{"formula": "Hf3Pt4Si4", "sg": "C2/m", "case": "substitutional germanium impurity at the silicon site (Ge_Si) (next to 3 Hf and 6 Pt), 1/12 substitution", "xc": "BEEF-vdW", "D(E) averaged from about 0.4 eV below to about 0.4 eV above EF [states/eV per atom]": 0.327}
{"formula": "MnPt7Si2", "sg": "I4/mmm", "case": "(100) surface, 3.9 Å film", "xc": "LDA", "remark": "not the ground state; doubtful: it includes the strain energy of another functional's geometry", "surface formation energy [J m-2]": 2.39}
{"formula": "scheelite-type SrMoO4", "case": "substitutional titanium impurity at the molybdenum site (Ti_Mo), 1/4 substitution", "xc": "r2SCAN", "remark": "doubtful", "substitution energy [eV]": 2.32}
{"formula": "Hf4CN(100) surface", "sg": "I4_1md", "case": "slab thickness = 11.3 Å", "xc": "PBEsol", "work function [eV]": 3.54}
{"formula": "Ru2Co2CuAl5", "sg": "P4/mmm", "case": "(110) surface, 4.2 Å film", "xc": "r2SCAN", "D(E) averaged from about 0.2 eV below to about 0.2 eV above EF [states/eV per atom]": 0.536, "spin polarisation near the Fermi level [%]": -16.06, "largest on-site spin moment [Bohr magnetons]": 1.562}
{"formula": "K2TlInO4", "sg": "P2/m", "case": "Cd substituting for Tl, 1 in 6", "xc": "r2SCAN+D3(BJ)-ATM", "total spin magnetic moment of the cell [Bohr magnetons]": 1, "largest on-site spin moment [Bohr magnetons]": 0.179}
{"formula": "Sc3AuAl2", "sg": "P4/mmm", "xc": "PET-OMat-S (machine-learned potential)", "formation energy per atom [eV atom⁻¹]": -0.56}
{"formula": "TaCuGe(001) surface", "sg": "Pnma", "case": "slab thickness = 14.7 Å", "xc": "HSE12s+SOC", "theoretical bandgap energy [eV]": 0.00}
{"formula": "Hf4VC5", "sg": "I4/mmm", "case": "neutral hafnium vacancy (Vac_Hf) (site 2 of 2), supercell size: 50 atoms", "xc": "HSE06", "D(E) averaged from about 0.4 eV below to about 0.4 eV above EF [states/eV per atom]": 0.219}
{"formula": "ScAuGa", "sg": "P-6m2", "case": "substitutional mercury impurity at the gallium site (Hg_Ga), 1/12 substitution", "xc": "LDA", "D(E) averaged from about 0.4 eV below to about 0.4 eV above EF [states/eV per atom]": 0.542}
{"formula": "BSe", "sg": "Fmm2", "case": "two-dimensional crystal, 4-layer", "xc": "v2-sregTM", "E_vac − E_VBM [eV]": 5.39}
{"formula": "La2Fe2P2N(110) surface", "sg": "C2/m", "case": "slab thickness = 3.5 Å", "xc": "AM05", "remark": "doubtful: it includes the strain energy of another functional's geometry", "surface formation energy [J m-2]": 1.49}
{"formula": "La5SnTe4", "sg": "I4/m", "xc": "PBEsol", "mean atomic volume [Å3/atom]": 33.0}
{"formula": "InAlN2", "sg": "P3m1", "xc": "mBEEF", "theoretical bandgap energy [eV]": 1.41, "measured": "Al0.5In0.5N (alloy, wurtzite, P63mc): optical gap 2.56 eV (film, sputtered on sapphire, degenerate n-type 10^20-10^21 cm-3, Burstein-Moss shifted)"}
{"formula": "InN", "sg": "F-43m", "case": "substitutional ruthenium impurity at the indium site (Ru_In), 1/16 substitution", "xc": "HSE06", "theoretical largest Eg near the Fermi energy [eV]": 0.803, "theoretical energy gap between occupied and unoccupied states [eV]": 0.000, "measured": "undoped InN (zincblende, F-43m): band gap 0.61 eV (direct)"}
{"formula": "Rh2CuAl", "sg": "P4/mmm", "case": "neutral antisite aluminum on the rhodium sublattice (Al_Rh), 32-site supercell, all Δμ = 0 relative to the elemental phases", "xc": "BEEF-vdW", "remark": "doubtful: it includes the strain energy of another functional's geometry", "defect formation enthalpy ΔHf [eV]": -0.28}
{"formula": "Mg2Pt(101) surface", "sg": "I4/mcm", "case": "slab thickness = 14.7 Å", "xc": "HSE06", "theoretical bandgap energy [eV]": 0.00}
{"formula": "Mn2CoAl", "sg": "F-43m", "case": "Zn substituting for Al, 25% Zn", "xc": "vdW-DF-cx", "remark": "doubtful: the moment doesn't fit the electron count, so bands are partly filled on this k-mesh", "total spin magnetic moment of the cell [Bohr magnetons]": 28.87, "largest on-site spin moment [Bohr magnetons]": 3.239}
{"formula": "RuIr(10-10) surface", "sg": "P-3m1", "case": "slab thickness = 7.0 Å", "xc": "PET-OMAD-S (machine-learned potential)", "surface formation energy [J m-2]": 2.95}
{"formula": "Sc3MnCu2Pb3", "sg": "Amm2", "xc": "PBEsol", "D(E) averaged from about 0.4 eV below to about 0.4 eV above EF [states/eV per atom]": 0.598, "spin polarisation near the Fermi level [%]": -41.39, "largest on-site spin moment [Bohr magnetons]": 3.537}
{"formula": "In6TeS2Se3", "case": "Cl substituting for Se (site 1 of 3) in a sheet, 11.1% Cl", "xc": "r2SCAN", "remark": "doubtful", "work function [eV]": 3.86}
{"formula": "ScIn2N3", "sg": "Immm", "case": "neutral scandium vacancy (V_Sc), 30-site supercell, all Δμ = 0 relative to the elemental phases", "xc": "vdW-DF-C09", "remark": "doubtful: it includes the strain energy of another functional's geometry", "defect formation enthalpy ΔHf [eV]": 9.14}
{"formula": "Pd3Ni3Ag2AuIn6", "sg": "R3", "xc": "PET-OMat-S (machine-learned potential)", "mean atomic volume [Å3/atom]": 18.7}
{"formula": "V3GaC", "sg": "Cmcm", "xc": "PBEsol", "remark": "without LO-TO splitting", "highest-frequency Γ mode without LO–TO splitting [cm⁻¹]": 714}
{"formula": "K5H3F2(010) surface", "sg": "C2/m", "case": "slab thickness = 7.7 Å", "xc": "r2SCAN", "conduction band minimum below the vacuum level [eV]": 0.47}
{"formula": "Zr2VAl3", "sg": "R-3m", "xc": "TM", "D(E) averaged from about 0.4 eV below to about 0.4 eV above EF [states/eV per atom]": 0.889}
{"formula": "Hf3SnO8", "sg": "P-43m", "xc": "r2SCAN", "K0 [GPa]": 246}
{"formula": "VIrCoGa", "sg": "F-43m", "xc": "r2SCAN", "D(E) averaged from about 0.4 eV below to about 0.4 eV above EF [states/eV per atom]": 0.388, "spin polarisation near the Fermi level [%]": 77.07, "largest on-site spin moment [Bohr magnetons]": 1.626}
{"formula": "TiHfTaSe6", "sg": "P3m1", "case": "neutral selenium vacancy (V_Se) (site 3 of 6), supercell size: 36 atoms", "xc": "r2SCAN+rVV10+SOC", "D(E) averaged from about 0.4 eV below to about 0.4 eV above EF [states/eV per atom]": 0.460}
{"formula": "ZrTaSnSe6", "sg": "Cm", "case": "two-dimensional crystal, layer count 1", "xc": "TM", "D(E) averaged from about 0.2 eV below to about 0.2 eV above EF [states/eV per atom]": 0.256}
{"formula": "scrutinyite (PbO2)", "case": "substitutional nickel impurity at the lead site (Ni_Pb), 1/8 substitution", "xc": "LDA", "remark": "doubtful: it includes the strain energy of another functional's geometry", "substitution energy [eV]": 1.97}
{"formula": "Ti10Ga6C", "sg": "P-31m", "case": "substitutional zinc impurity at the gallium site (Zn_Ga), 1/18 substitution", "xc": "PET-OMAD-S (machine-learned potential)", "substitution energy [eV]": 0.98}